HSE06 gives a (100) film of HfGeTe (about 10 Å thick, with Sn for the outermost Ge) (remark: doubtful) a DOS within ~0.2 eV of E_F of 0.183 states/eV per atom. GGA-PBEsol gives the (100) face of tetragonal Ni₂AuIn₂ (P4/mbm, No. 127) (slab thickness = 13.7 Å) a DOS within ~0.2 eV of E_F of 0.551 states/eV per atom. PBEsol+SOC predicts that tetragonal Rb₂CrCl₄ (I4/mmm, No. 139) has a DOS within ~0.2 eV of E_F of 0.130 states/eV per atom, a highest spin moment of any atom of 3.638 μB and a largest orbital moment magnitude on any atom of 0.017 μB. In experiments on it, the ordered moment is 3.8 μB (K2NiF4 type, for Cr, 4.3 K, neutron scattering). WC predicts that the (112̄0) face of rhombohedral Au₃AgZn₄ (R3̄m, No. 166) (slab thickness = 4.4 Å) has a DOS within ~0.2 eV of E_F of 0.377 states/eV per atom. r2SCAN+rVV10 predicts that the (101̄0) face of rhombohedral IrCo₂NiGa₄ (R3̄m, No. 166) (slab thickness = 5.9 Å) has a DOS within ~0.2 eV of E_F of 0.443 states/eV per atom, a degree of spin polarisation around E_F of 1.99 % and a highest spin moment of any atom of 1.829 μB. HSE06 gives the (0001) face of rhombohedral Ti₃W₄ (R3̄m, No. 166) (slab thickness = 19.0 Å) a DOS within ~0.2 eV of E_F of 0.460 states/eV per atom. r2SCAN+rVV10 gives the (001) face of tetragonal WRu₂ (I4₁/amd, No. 141) (slab thickness = 11.7 Å) a DOS within ~0.2 eV of E_F of 0.821 states/eV per atom. r²SCAN predicts that the (001) face of cubic CaAlF₆ (Fm3̄m, No. 225) (slab thickness = 12.1 Å) has a DOS within ~0.2 eV of E_F of 1.537 states/eV per atom. r²SCAN gives the (101) surface of Y3Ge2 (P4/mbm) (7.3 Å film) a DOS within ~0.2 eV of E_F of 0.834 states/eV per atom. SOGGA gives the (110) face of tetragonal RuIr₂NiAl₄ (P4mm, No. 99) (slab thickness = 4.2 Å) a DOS within ~0.2 eV of E_F of 0.870 states/eV per atom. HSE06 gives the (112̄0) face of hexagonal ScAuIn (P6₃/mmc, No. 194) (slab thickness = 9.5 Å) a DOS within ~0.2 eV of E_F of 0.548 states/eV per atom. LDA predicts that tetragonal UBiTe (P4/nmm, No. 129) has a DOS within ~0.2 eV of E_F of 3.001 states/eV per atom, a degree of spin polarisation around E_F of 87.92 % and a highest spin moment of any atom of 2.361 μB.